| crystal | space group | case | theory | remark | result | lab value |
|---|---|---|---|---|---|---|
| tetragonal Ca3Fe2O5Br2 | I4/mmm | lattice parameters set to Ca3Fe2O5Cl2 values | r2SCAN | - | net magnetic moment μ 0.8 Bohr magnetons per atom | - |
| monoclinic C32H22O2 | P21/c | under 2 GPa | r²SCAN+D3(BJ) | - | calculated min. direct gap 1.567 eV | - |
| hexagonal Sr4PdCuZn2 | P-6m2 | lattice parameters set to Ba4PdCuZn2 values | r²SCAN+D3(BJ) | - | bulk modulus B0 10 GPa | - |
| triclinic C4Cl4S3 | P-1 | under biaxial strain of +0.75% in the (001) plane | MACE-MPA-0+D3(BJ) (machine-learned potential) | doubtful: it relaxed to a cell whose proportions differ from the given one's by over 8% | total energy per atom referenced to zero strain 0.117 meV/atom; mean in-plane normal stress in the tension-positive convention 0.085 GPa | - |
| orthorhombic MnNF | Pmn21 | under 2 GPa | PBEsol | doubtful: it relaxed to a cell whose proportions differ from the given one's by over 8% | net magnetic moment μ 0.0 Bohr magnetons per atom | - |
| tetragonal Ga5As2Sb3 | I-4m2 | [110] axis strained uniaxially by +0.8% | GAM | - | volume per atom 29 Å³/atom | - |
| orthorhombic SrFe2Ga5 | Immm | - | PET-OMat-S (machine-learned potential) | - | GH 31.00 GPa; E_VRH 77.70 GPa; Poisson's ratio (Hill) 0.253; longitudinal sound velocity vl (polycrystalline) 3.872 km s⁻¹; vt (polycrystal) 2.227 km s⁻¹; θD from elastic constants 279.9 K | - |
| trigonal Cd2ZnS3 | P3m1 | - | MACE-MPA-0 (machine-learned potential) | - | elastic modulus C44 13.73 GPa; Poisson's ratio (Hill) 0.355; longitudinal sound velocity vl (polycrystalline) 4.187 km s⁻¹; vt (polycrystal) 1.985 km s⁻¹; θD from elastic constants 229.9 K | - |
| tetragonal Fe4N3 | I4/mmm | spin-restricted | RPA@PBEsol | doubtful: it includes the strain energy of another functional's geometry | energy relative to the ferromagnetically initialized state 228.4 meV per Fe atom | - |
| hexagonal Fe2Si | P-62m | under 3 GPa | PBEsol | - | net magnetic moment μ 1.1 Bohr magnetons per atom | - |
| rhombohedral ZnP2 | R3m | - | r²SCAN+rVV10 | - | theoretical density 4.486 g/cm3; average nearest-neighbor distance 2.422 Å; a-axis lattice constant 3.313 Å; lattice constant c 14.87 Å; mean bond length between the Zn site and its 12 nearest neighbours 2.964 Å | ZnP2 (phase not stated): density 3.51 g/cm³ |
| tetragonal NaAlSe2 | I-42d | - | PBEsol | - | static dielectric constant ε0 9 | - |